We ran rev-vdW-DF2 on cyclo[C(C(CH2)2)CCHC(CH3)CHCH] adsorbate on the (10-15) surface of ruthenium and found that its shortest bond from adsorbate C to surface Ru is 2.04 Å, its shortest bond from adsorbate H to surface Ru is 1.96 Å, its C-H bond length within the adsorbate is 1.15 Å and its longest C-C bond length within the adsorbate is 1.51 Å.
When the TiSi2(131) surface step SiBr2(ad) → SiBr(ad) + Br(ad) (Strukturbericht C54, Si/Ti-terminated, cell edges a < b < c) is calculated with harmonic transition-state theory on optB88-vdW//rev-vdW-DF2 (remark: the same calculation in rev-vdW-DF2 missed its lab check on barriers; a lower minimum than the products' lies just after the saddle; no saddle, as the path falls straight to the products; a reactant or product has no intact minimum), the log10 of the backward rate constant in s⁻¹ (300 °C, per site at unit coverages) is 13.0.
We ran r²SCAN+rVV10 on yttrium-doped wurtzite AlN (16.7% of cation sites) ((0001) thin film under -1% biaxial strain, one quasirandom Al40Y8N48 supercell) (remark: not checked against measurements) and found that its longitudinal sound speed along c at open circuit is 9.42 km/s.
We ran rev-vdW-DF2 on CH2NC(ads) → CH2(ads) + CN(ads) on ε-TaN(10-11) (N termination) (remark: not checked against measurements) and found that its reaction energy (each species adsorbed separately) is -0.87 eV.
We ran rev-vdW-DF2 on r²SCAN+rVV10 geometries on the reaction Si-H + HBr → Si-Br + H2 of one molecule with one Si-H bond in hydrogenated amorphous silicon nitride (SiN:H) with 20% H (modelled as Si44N62H26) (at one 1.48 Å bond picked for a low product, with the attacked Si bonded to 1 H and 3 N, and the leaving H to 1 Si) (remark: the same calculation in r2SCAN+rVV10 missed its lab check on reaction energies; the glass is a bond-switching model) and found that its reaction energy (from the free gas and the empty glass, with the by-product removed to the gas, negative if favourable) is -1.18 eV.
We ran HSE06-D3(BJ)//r²SCAN+rVV10 on the etch step (*O)3SiBr + HF(g) → (*O)2SiBrF + *OH (HF breaking the Si-O back bond) on (101)-oriented α-cristobalite SiO2 with 4.9 single surface silanol groups per square nanometer (periodic slab with a lateral area of 1.63 nm²) (remark: not checked against measurements) and found that its adsorption energy before reaction (negative if bound) is -0.58 eV, its reaction energy (from the separated reactants to the product) is 0.76 eV and its reaction energy (from the separated reactants to the product, at the best site found) is -0.30 eV.
We ran ωB97M-V//PBE0-D3(BJ) in PySCF on the gas-phase reaction CH3CHO → CH3CO + H (remark: not checked against measurements) and found that its reaction enthalpy at 298 K is 371.7 kJ/mol.
When 4H-SiC (4H crystal, direction-averaged value) is calculated with HSE06 (partly with r²SCAN force constants) + Boltzmann transport (3- and 4-phonon and isotope scattering) (remark: not checked against measurements), the lattice thermal conductivity at 200 K is 1010 W/(m K), the lattice thermal conductivity at 300 K is 472 W/(m K), the lattice thermal conductivity at 400 K is 298 W/(m K) and the lattice thermal conductivity at 600 K is 172 W/(m K). When it is measured, the thermal conductivity is 4.9 W/(cm K), or 490 W/(m K) (4H, 298 K, high purity).
We ran rev-vdW-DF2 on CH2CHC(O)CHCCC* dissociation to CH2CC(O)CHCCC* + H* at the (211) surface of iridium (remark: the barrier may be far too high, as the path may not begin at the reactant's lowest pose) and found that its C-H distance in the transition state (breaking bond) is 1.44 Å, its magnitude of the transition state's imaginary frequency (rigid slab) is 673 cm-1, its net Bader charge on the adsorbate in the transition state is -0.85 e and its zero-point correction to the forward barrier is -0.15 eV.
When a free pair of neutral manganese and rubidium atoms (most stable electronic state found, E = 0 for the dissociated atoms) is calculated with scalar-relativistic MP2 (remark: not checked against measurements; less sure, as one determinant describes the pair poorly), the interaction energy (1.5 Å apart) is 15.14 eV, the interaction energy (1.6 Å apart) is 10.53 eV, the interaction energy (2 Å apart) is 4.405 eV, the interaction energy (2.2 Å apart) is 2.747 eV and the interaction energy (2.4 Å apart) is 2.177 eV.
When the aqueous cleavage of the Si-Si bond of SiH2(OH)-SiH2OH (a cluster model of silicon) by water (3 further explicit waters, in pure water, associative path) is calculated with ωB97M-V/SMD//B3LYP-D4 (remark: this method missed its lab check), the electronic energy of the product complex relative to the separated reactants is -152.3 kJ/mol.
We ran LAK on r²SCAN geometries on InGaZnO4 (R3m) with Ca on 25% of the Zn sites (3.1×10²¹ cm⁻³) (crystal with Ga and Zn in separate layers, periodic array of neutral dopants, at the undoped r2SCAN lattice, no spin-orbit coupling) (remark: not checked against measurements) and found that its dopant scattering potential for electrons (rms matrix element times cell volume, between states 1.12 Å⁻¹ apart and 2.69 eV from the band edge) is 29 eV Å³.